With AM05, we obtain for SnTe2 (Pa-3) a volume of 35.4 Å³ per atom.